Simulation summary

| Crystal | Space group | System | Theory | Remark | Result | experiment |
|---|---|---|---|---|---|---|
| Ca-Pd-Ni-Zn compound Ca2PdNiZn | #44 | 10 GPa | HSE12 | - | volume 18.2 Å³/atom | - |
| PbAgBr2Cl | #6 | - | DFT-PBEsol | - | lattice constant a 5.920 Å; lattice constant b 4.349 Å; lattice constant c 7.192 Å; density 4.908 g/cm³; mean distance to the nearest neighbour 2.673 Å; mean distance from Br to its nearest neighbour 2.634 Å | - |
| Pt6SiGe3 | C2/m | -0.8% uniaxial strain along [100] | DFT-r2SCAN | - | volume 15.8 Å³/atom | - |
| Ta3HfV2C6 (tantalum hafnium vanadium carbide) | #99 | - | optB88-vdW | - | formation energy -0.65 eV/atom | - |
| Mg3WN3 (magnesium tungsten nitride) | #63 | - | DFT (LDA) | - | calculated band gap 0.00 eV | - |
| ZnSbAs | P3m1 | - | DFT-HSE06 | - | formation energy 0.10 eV/atom | - |
| ZnHg4S2Se3 | #44 | - | Stillinger-Weber (force field) | - | lowest optical phonon at the zone centre (negative if imaginary) 43.57 cm⁻¹ | - |
| TlO3Cl | R3m | - | DFT-PBEsol | - | static dielectric constant 15.9 | - |
| orthorhombic TaLaO4 | - | ε_biax = -1.5% in the (100) plane | DFT-HSE06 | - | calculated smallest direct gap 4.922 eV; energy relative to the unstrained cell 4.430 meV/atom; mean in-plane stress, positive in tension -3.515 GPa | - |
| Ti2NiPtGe2 (titanium nickel platinum germanide) | #115 | - | DFT-r2SCAN | - | calculated band gap 0.43 eV | - |
| 2H-AlCuO2 | - | 4 GPa | WC | - | calculated band gap 2.04 eV | - |
| SrTe (strontium telluride) | #194 | 6 GPa | DFT (LDA) | without LO-TO splitting | highest zone-center phonon frequency 190 cm-1 | - |
| TlPF6 | #166 | ε_biax = +0.8% in the (0001) plane | DFT-r2SCAN | - | lattice constant c 7.377 Å; density 4.866 g/cm³; mean distance to the nearest neighbour 1.794 Å; strain normal to the (0001) plane -0.375 % | unstrained TlPF6 (phase not stated): density = 4.6 g/cm³ (298 K) |
| YInGa2N4 (yttrium indium gallium nitride) | #82 | - | DFT-r2SCAN | - | volume 13.9 Å³/atom | - |
| Pd-Sn compound PdSn2 | #225 | - | DFT-PBEsol | - | elastic constant C44 20.95 GPa; Drude plasma energy (mean over directions) 6.588 eV; resistivity times mean free path, ρλ (mean over directions) 11.62 10⁻¹⁶ Ω m²; Poisson's ratio (Hill average) 0.387; longitudinal speed of sound in a polycrystal 3.799 km/s; transverse speed of sound in a polycrystal 1.629 km/s | - |
| KHgBiF6 (potassium mercury bismuth fluoride) | #174 | - | DFT-r2SCAN | - | elastic Debye temperature 251.8 K | - |
| ZrMo2Se8 (zirconium molybdenum selenide) | #164 | - | DFT (LDA) | - | formation energy -0.22 eV/atom | - |
| Sr4PbSe5 (strontium lead selenide) | #87 | - | mBEEF | - | mean electron effective mass 0.25 m_e | - |
| Y-Fe-Hg compound Y3Fe2Hg | #123 | - | DFT (LDA) | not the ground state | net magnetic moment 0.34 μB/atom | - |
| ZnMg3Hg2S4Se2 | #6 | - | MACE-MPA-0+D3(BJ) (machine-learned potential) | - | shear modulus (Hill average) 14.23 GPa; Young's modulus (Hill average) 39.34 GPa; highest zone-centre vibration of the computed cell 336.5 cm⁻¹; energy of mixing from HgZn2S2Se and HgMg2S2Se in the R3m structure 5.156 meV/atom; Poisson's ratio (Hill average) 0.382; longitudinal speed of sound in a polycrystal 3.969 km/s | - |
| GaIn2AlN4 (gallium indium aluminum nitride) | #65 | constrained to the ScIn2AlN4 lattice | DFT-r2SCAN | - | mean distance to the nearest neighbour 2.099 Å; mean distance from the Ga site to its 6 nearest neighbours 2.284 Å | - |
| Fr2AgBiBr3Cl3 | Fmm2 | - | DFT-PBEsol | - | mean electron effective mass 0.32 m_e | - |
| BiTeF | P63mc | -1% biaxial strain in the (0001) plane | r2SCAN+D3(BJ)-ATM | - | calculated smallest direct gap 1.842 eV | - |
| Cs2MgH4 (cesium magnesium hydride) | #139 | uniaxial strain ∥ [100]: +1.6% | SevenNet-l3i5+D3(BJ) (machine-learned potential) | without LO-TO splitting | highest zone-center phonon frequency 1038 cm-1 | - |